Interstitial C diffusion in Ru (P63/mmc) was studied in PBEsol on rescaled r2SCAN geometries (remark: the same calculation in r2SCAN missed its lab check on diffusivities), where its migration energy Em along [001] excluding zero-point energy equals 1.58 eV and its ZPE-corrected migration barrier in the [001] direction (ZPE from r2SCAN) equals 1.58 eV.